Simulation summary

We ran r²SCAN on a Zn atom (bonded to 4 O; 3.41 Å from the defect) at an O vacancy holding two H (charge +2; as one H on metal and a hydroxyl; the missing O was bonded to 2 In and 2 Zn; nearest metals Zn at 1.8 Å, Zn at 2.3 Å, In at 2.5 Å, In at 2.6 Å and Zn at 2.8 Å) in amorphous InZnO_x (In/Zn = 1/3) (remark: not checked against measurements; a learned potential made the glass; without the cell's charged background, about 0.2 eV higher per unit of positive charge; with the core hole its sign may differ) and found that its initial-state contribution to the Zn 1s binding energy shift from the average over Zn atoms in the defect-free film is 0.33 eV and its initial-state contribution to the Zn 1s binding energy shift, referenced to the same atom with no defect present is 0.14 eV.
We ran r²SCAN on a Zn atom (bonded to 4 O; 3.80 Å from the defect) at interstitial H (charge -1; as H on metal; nearest metals Ga at 1.6 Å, Zn at 2.0 Å, Zn at 2.1 Å, Zn at 3.2 Å and Zn at 3.3 Å) in amorphous In-Ga-Zn-O (In:Ga:Zn = 1:3:6) (remark: not checked against measurements; a learned potential made the glass; usually not the lowest form at this charge; without the cell's charged background, about 0.2 eV higher per unit of positive charge; with the core hole its sign may differ) and found that its initial-state contribution to the Zn 1s binding energy shift from the average over Zn atoms in the defect-free film is -0.36 eV and its initial-state contribution to the Zn 1s binding energy shift, referenced to the same atom with no defect present is -0.24 eV.
When a Zn atom (bonded to 4 O; 3.26 Å from the defect) at an O vacancy (charge 0; the missing O was bonded to 1 In and 2 Ga; nearest metals Ga at 1.5 Å, In at 1.9 Å, Ga at 2.7 Å, Zn at 3.2 Å and Zn at 3.3 Å) in InGaZnO4 (amorphous, low density, 4.75 g/cm³) is calculated with r²SCAN (remark: not checked against measurements; a learned potential made the glass; with the core hole its sign may differ), the initial-state contribution to the Zn 1s binding energy shift from the average over Zn atoms in the defect-free film is -0.01 eV and the initial-state contribution to the Zn 1s binding energy shift, referenced to the same atom with no defect present is -0.09 eV.
When a Zn atom (bonded to 3 O; to 4 O without the defect; 2.44 Å from the defect) at an O vacancy (charge 0; the missing O was bonded to 1 In and 3 Zn; nearest metals In at 1.3 Å, Zn at 1.7 Å, Zn at 2.4 Å, Zn at 2.6 Å and Zn at 3.5 Å) in amorphous InZnO_x (In/Zn = 1/2) is calculated with r²SCAN (remark: not checked against measurements; a learned potential made the glass; with the core hole its sign may differ), the initial-state contribution to the Zn 1s binding energy shift from the average over Zn atoms in the defect-free film is 0.83 eV and the initial-state contribution to the Zn 1s binding energy shift, referenced to the same atom with no defect present is 0.78 eV.
We ran r²SCAN on a Zn atom (bonded to 4 O; 3.97 Å from the defect) at an O vacancy holding two H (charge 0; as two H on metals; the missing O was bonded to 4 Zn; nearest metals Zn at 1.9 Å, Zn at 2.0 Å, Zn at 2.1 Å, Zn at 2.1 Å and Zn at 3.7 Å) in amorphous In-Ga-Zn oxide (In:Ga:Zn = 1:1:4) (remark: not checked against measurements; a learned potential made the glass; includes a lasting rearrangement of the glass; with the core hole its sign may differ) and found that its initial-state contribution to the Zn 1s binding energy shift from the average over Zn atoms in the defect-free film is -0.11 eV and its initial-state contribution to the Zn 1s binding energy shift, referenced to the same atom with no defect present is 0.13 eV.
We ran r²SCAN on a Zn atom (with a share of the trapped electrons; neighbours O at 1.93, 2.01 and 2.04 Å; nearest metal Zn at 2.47 Å; 2.51 Å from the defect) at interstitial H (charge -1; as a hydroxyl; nearest metals Ga at 2.3 Å, Zn at 2.4 Å, Zn at 2.5 Å, Ga at 2.6 Å and In at 2.8 Å) in amorphous In-Ga-Zn-O (In:Ga:Zn = 1:1:2) (remark: not checked against measurements; a learned potential made the glass; metals trap two of the electrons, and in HSE06 such forms are almost never as stable as charge +1; includes a lasting rearrangement of the glass; without the cell's charged background, about 0.2 eV higher per unit of positive charge; with the core hole its sign may differ) and found that its initial-state contribution to the Zn 1s binding energy shift from the average over Zn atoms in the defect-free film is 0.88 eV and its initial-state contribution to the Zn 1s binding energy shift, referenced to the same atom with no defect present is 0.81 eV.
When a Zn atom (bonded to 4 O; 2.60 Å from the defect) at interstitial H (charge -1; as a hydroxyl; nearest metals Zn at 2.5 Å, Zn at 2.5 Å, Zn at 2.6 Å, Zn at 2.6 Å and Zn at 3.1 Å) in amorphous GaZnO_x (Ga/Zn = 1/5) is calculated with r²SCAN (remark: not checked against measurements; a learned potential made the glass; metals trap two of the electrons, and in HSE06 such forms are almost never as stable as charge +1; includes a lasting rearrangement of the glass; without the cell's charged background, about 0.2 eV higher per unit of positive charge; with the core hole its sign may differ), the initial-state contribution to the Zn 1s binding energy shift from the average over Zn atoms in the defect-free film is 0.42 eV and the initial-state contribution to the Zn 1s binding energy shift, referenced to the same atom with no defect present is 0.35 eV.
We ran r²SCAN on a Zn atom (neighbours O at 1.91, 1.97, 1.99 and 2.03 Å; nearest metal Ga at 2.89 Å) in amorphous In-Ga-Zn oxide (In:Ga:Zn = 3:1:1) (defect-free, quenched sample 1) (remark: not checked against measurements; a learned potential made the glass) and found that its initial-state contribution to the Zn 1s binding energy shift from the average over Zn atoms in the defect-free film is -0.17 eV.
When a Zn atom (bonded to 5 O; 3.65 Å from the defect) at an O vacancy (charge +2; the missing O was bonded to 4 In; nearest metals In at 2.3 Å, In at 2.3 Å, In at 2.6 Å, In at 2.6 Å and In at 3.3 Å) in amorphous In-Ga-Zn-O (In:Ga:Zn = 4:2:3) is calculated with r²SCAN (remark: not checked against measurements; a learned potential made the glass; without the cell's charged background, about 0.2 eV higher per unit of positive charge; with the core hole its sign may differ), the initial-state contribution to the Zn 1s binding energy shift from the average over Zn atoms in the defect-free film is -0.35 eV and the initial-state contribution to the Zn 1s binding energy shift, referenced to the same atom with no defect present is 0.03 eV.
We ran r²SCAN on a Zn atom (bonded to 4 O; 2.82 Å from the defect) at interstitial H (charge -1; as H on metal; nearest metals In at 2.0 Å, In at 2.0 Å, Zn at 2.4 Å, Zn at 2.8 Å and In at 3.6 Å) in amorphous In-Ga-Zn-O (In:Ga:Zn = 5:1:3) (remark: not checked against measurements; a learned potential made the glass; usually not the lowest form at this charge; without the cell's charged background, about 0.2 eV higher per unit of positive charge; with the core hole its sign may differ) and found that its initial-state contribution to the Zn 1s binding energy shift from the average over Zn atoms in the defect-free film is -0.13 eV and its initial-state contribution to the Zn 1s binding energy shift, referenced to the same atom with no defect present is 0.12 eV.
We ran r²SCAN on a Zn atom (bonded to 4 O; 3.76 Å from the defect) at an O vacancy holding one H (charge +1; as H on metal; the missing O was bonded to 2 Ga and 1 Zn; nearest metals Ga at 1.8 Å, Zn at 1.9 Å, Zn at 2.5 Å, Ga at 3.2 Å and Zn at 3.6 Å) in amorphous GaZnO_x (Ga/Zn = 1/2) (remark: not checked against measurements; a learned potential made the glass; includes a lasting rearrangement of the glass; without the cell's charged background, about 0.2 eV higher per unit of positive charge; with the core hole its sign may differ) and found that its initial-state contribution to the Zn 1s binding energy shift from the average over Zn atoms in the defect-free film is 0.12 eV and its initial-state contribution to the Zn 1s binding energy shift, referenced to the same atom with no defect present is 0.15 eV.
We ran r²SCAN on a Zn atom (bonded to 5 O; 2.99 Å from the defect) at an O vacancy (charge +2; the missing O was bonded to 2 Ga and 2 Zn; nearest metals Ga at 2.5 Å, Zn at 2.6 Å, Zn at 3.0 Å, Ga at 3.1 Å and Zn at 3.1 Å) in amorphous Ga-Zn oxide (Ga:Zn = 1:1) (remark: not checked against measurements; a learned potential made the glass; without the cell's charged background, about 0.2 eV higher per unit of positive charge; with the core hole its sign may differ) and found that its initial-state contribution to the Zn 1s binding energy shift from the average over Zn atoms in the defect-free film is 0.18 eV and its initial-state contribution to the Zn 1s binding energy shift, referenced to the same atom with no defect present is 0.23 eV.